Simulation summary

formula; space group; theory; result
rhombohedral BeBON; R3m; PBE; theoretical energy band gap 5.03 eV
Rb8Mn4F19; Pm-3m; r2SCAN+U; "largest local moment 4.18 Bohr magnetons; magnetization 0.14 T; lowest energy among non-FM spin configurations, referenced to FM -43 meV per magnetic atom"
BiCrO3; Pnma; r2SCAN with spin-orbit coupling; "canting angle 1.19 degrees; weak FM moment per magnetic site 0.049 Bohr magnetons"
monoclinic NaCrPO4; C2/c; r2SCAN+U+rVV10; ΔHf -2.38 eV per atom